Computed values

bare θ-TaN(0001), Ta termination, ordered monolayer of the amine C8H19N (R-NH2 → RNH2*, R = octyl) / rev-vdW-DF2 (remark: not checked against measurements; the uncoated surface has a lower, rebuilt form; a small difference, which magnifies errors) / ΔE_rxn per additional molecule for a coverage change from 3.84 to 4.48 nm⁻² (exothermic if negative) -1.5 eV / ΔE_rxn per additional molecule for a coverage change from 4.48 to 5.38 nm⁻² (exothermic if negative) -0.9 eV
pristine Cu(100), ordered monolayer of the amine C10H6F17N (R-NH2 → RNH2*, R = 1H,1H,2H,2H-perfluorodecyl) / BEEF-vdW on rev-vdW-DF2 geometries (remark: not checked against measurements; a small difference, which magnifies errors) / ΔE_rxn per additional molecule for a coverage change from 2.25 to 2.63 nm⁻² (exothermic if negative) -1.4 eV / ΔE_rxn per additional molecule for a coverage change from 2.63 to 3.16 nm⁻² (exothermic if negative) -0.8 eV
bare Al(111), ordered monolayer of the thiol C10H5F17S (R-SH → RS* + ½ H2, R = 1H,1H,2H,2H-perfluorodecyl) / rev-vdW-DF2 (remark: not checked against measurements; a thicker slab binds a little more weakly; a small difference, which magnifies errors) / ΔE_rxn per additional molecule for a coverage change from 2.42 to 2.90 nm⁻² (exothermic if negative) -1.3 eV / ΔE_rxn per additional molecule for a coverage change from 2.90 to 3.63 nm⁻² (exothermic if negative) -2.0 eV
pristine Ni(111), ordered monolayer of the alkyne C8H6 (R-C≡CH → RCC* + ½ H2, R = phenyl) / rev-vdW-DF2 (remark: not checked against measurements; a small difference, which magnifies errors) / ΔE_rxn per additional molecule for a coverage change from 3.21 to 3.85 nm⁻² (exothermic if negative) -2.2 eV / ΔE_rxn per additional molecule for a coverage change from 3.85 to 4.81 nm⁻² (exothermic if negative) -1.8 eV
bare anatase TiO2(101) slab, ordered monolayer of the thiol C6HF5S (R-SH → RS* + H*, R = pentafluorophenyl, H* on a surface anion) / optB88-vdW on rev-vdW-DF2 geometries (remark: not checked against measurements; a small difference, which magnifies errors) / ΔE_rxn per additional molecule for a coverage change from 2.07 to 2.58 nm⁻² (exothermic if negative) -1.6 eV / ΔE_rxn per additional molecule for a coverage change from 2.58 to 3.45 nm⁻² (exothermic if negative) -0.9 eV
bare β-Ga2O3(010), ordered monolayer of the carboxylic acid C9H18O2 (R-COOH → RCOO* + H*, R = octyl, H* on a surface anion) / BEEF-vdW on rev-vdW-DF2 geometries (remark: not checked against measurements; the uncoated surface has a lower, rebuilt form; a small difference, which magnifies errors) / ΔE_rxn per additional molecule for a coverage change from 1.46 to 2.91 nm⁻² (exothermic if negative) -2.0 eV / ΔE_rxn per additional molecule for a coverage change from 2.91 to 4.37 nm⁻² (exothermic if negative) -2.2 eV
bare tetragonal SrTiO3(001), SrO-ended, ordered monolayer of the alcohol C8H18O (R-OH → RO* + H*, R = octyl, H* on a surface anion) / r2SCAN+rVV10 on rev-vdW-DF2 geometries (remark: not checked against measurements; a small difference, which magnifies errors) / ΔE_rxn per additional molecule for a coverage change from 3.30 to 4.95 nm⁻² (exothermic if negative) -1.8 eV
bare W(110), ordered monolayer of the carboxylic acid C8H8O2 (R-COOH → RCOO* + ½ H2, R = benzyl) / rev-vdW-DF2 (remark: not checked against measurements; a small difference, which magnifies errors) / ΔE_rxn per additional molecule for a coverage change from 3.54 to 4.04 nm⁻² (exothermic if negative) -2.1 eV
adsorbate-free TiC(100), ordered monolayer of the amine C8H19N (R-NH2 → RNH2*, R = octyl) / BEEF-vdW on rev-vdW-DF2 geometries (remark: not checked against measurements; a small difference, which magnifies errors) / ΔE_rxn per additional molecule for a coverage change from 3.57 to 4.29 nm⁻² (exothermic if negative) -1.1 eV / ΔE_rxn per additional molecule for a coverage change from 4.29 to 5.36 nm⁻² (exothermic if negative) -0.8 eV